Calculated properties

formula; case; theory; remark; intrinsic coercive field from the path's steepest slope (forward) [MV/cm]; intrinsic coercive field from the path's steepest slope (backward) [MV/cm]
Pca2₁ HfO2 with Si on 6.25% and Sn on 6.25% of the cation sites; cell relaxed to zero stress, single Hf28Si2Sn2O64 SQS, all units switched together through Pbcm, oxygen penetrating the cation planes; DFT (PBEsol); "the same calculation in r2SCAN+rVV10 missed its lab check; the polar phase is strongly distorted; real films switch at far lower fields"; 19.8; 21.0